{"formula": "CdZnO2", "sg": "Pmc21", "case": "(110) surface", "xc": "r²SCAN", "IP [eV]": 5.6}
{"formula": "CuSiO3 (copper(II) metasilicate)", "sg": "#83", "case": "(100) surface plane", "xc": "r2SCAN+U+rVV10", "IP [eV]": 6.8}
{"formula": "Sr3Ga3Ge2SbO14", "sg": "#150", "case": "(10-10) surface plane", "xc": "r²SCAN", "IP [eV]": 6.3}
{"formula": "rutile germanium oxide", "sg": "#136", "case": "(110) surface plane", "xc": "r²SCAN", "IP [eV]": 8.2}
{"formula": "Zn4Ta2O9", "sg": "#15", "case": "(100) surface plane", "xc": "r²SCAN", "IP [eV]": 6.6}
{"formula": "CsNdTe2", "sg": "#166", "case": "(10-14) surface plane", "xc": "r²SCAN", "remark": "4f levels left out", "IP [eV]": 4.5}
{"formula": "hexagonal molybdenum(IV) telluride", "case": "(0001) surface plane", "xc": "r2SCAN+rVV10", "IP [eV]": 5.0, "experiment": "ionisation energy = 4.9 eV ((0001) face, photoemission)"}
{"formula": "Sn2Nb2O7", "sg": "#2", "case": "(100) surface plane", "xc": "r2SCAN+rVV10", "IP [eV]": 5.6}
{"formula": "K3TaO4", "sg": "Pmn21", "case": "(110) surface", "xc": "r²SCAN", "IP [eV]": 4.3}
{"formula": "Sc(TeO3)(OH)", "sg": "#11", "case": "(001) surface plane", "xc": "r2SCAN+rVV10", "IP [eV]": 6.0}
{"formula": "Ag2CdGeS4", "sg": "#31", "case": "(010) surface plane", "xc": "r²SCAN", "IP [eV]": 5.7}
{"formula": "Li3FeN2 (lithium nitridoferrate(III))", "sg": "#72", "case": "(121) surface plane", "xc": "r²SCAN", "IP [eV]": 2.8}
{"formula": "La2Cu2O5", "sg": "#55", "case": "(010) surface plane", "xc": "r2SCAN+U", "IP [eV]": 5.0}
{"formula": "SnGe4O9", "sg": "#5", "case": "(100) surface plane", "xc": "r²SCAN", "IP [eV]": 6.3}
{"formula": "Ba8Sn3Sb4O24", "sg": "#65", "case": "(010) surface plane", "xc": "r²SCAN", "IP [eV]": 5.1}
{"formula": "BaAg2SiS4", "sg": "#121", "case": "(100) surface plane", "xc": "r2SCAN+rVV10", "IP [eV]": 5.2}
{"formula": "TmCuZn2O4", "sg": "#164", "case": "(10-10) surface plane", "xc": "r²SCAN", "remark": "4f levels left out", "IP [eV]": 4.6}
{"formula": "cotunnite-type calcium difluoride", "case": "(011) surface plane", "xc": "r2SCAN+rVV10", "IP [eV]": 8.4, "experiment": "CaF2 (Fm-3m): ionisation energy = 11.96 eV (printed as work function, counted from valence band top)"}
{"formula": "CaBiMn2GaO8", "sg": "#11", "case": "(100) surface plane", "xc": "r2SCAN+rVV10", "IP [eV]": 4.8}
{"formula": "SrYMgTaO6", "sg": "#2", "case": "(1-12) surface plane", "xc": "r²SCAN", "IP [eV]": 6.0}
{"formula": "anti-K2NiF4-type Ca4P2O", "case": "(001) surface plane", "xc": "r2SCAN+rVV10", "IP [eV]": 3.5}
{"formula": "Li2TiN2", "sg": "#164", "case": "(0001) surface plane", "xc": "r²SCAN", "IP [eV]": 2.1}
{"formula": "olivine-type Ca2SnS4", "case": "(112) surface plane", "xc": "r²SCAN", "IP [eV]": 5.7}
{"formula": "MgGa2SiN4", "sg": "#31", "case": "(110) surface plane", "xc": "r²SCAN", "IP [eV]": 5.2}
{"formula": "Mg2Au3TaO6", "sg": "#12", "case": "(010) surface plane", "xc": "r²SCAN", "IP [eV]": 4.2}
{"formula": "Bi2O2(SO4)", "sg": "C2/c", "case": "(10-1) surface", "xc": "r²SCAN", "IP [eV]": 6.1}
{"formula": "MgBeTe2", "sg": "#122", "case": "(102) surface plane", "xc": "r2SCAN+rVV10", "IP [eV]": 5.8}
{"formula": "TcO(PO4)", "sg": "#85", "case": "(001) surface plane", "xc": "r²SCAN", "IP [eV]": 5.9}
{"formula": "NdAgS2", "sg": "#166", "case": "(0001) surface plane", "xc": "r2SCAN+rVV10", "remark": "4f levels left out", "IP [eV]": 5.3}
{"formula": "K2Sn2O3", "sg": "C2/m", "case": "(20-1) surface", "xc": "r²SCAN", "IP [eV]": 3.6}
{"formula": "double perovskite La2NiTiO6", "case": "(010) surface plane", "xc": "r²SCAN", "IP [eV]": 5.5}
{"formula": "NaNi2AlO6", "sg": "#25", "case": "(010) surface plane, spin-paired calculation", "xc": "r2SCAN+U+rVV10", "IP [eV]": 6.9}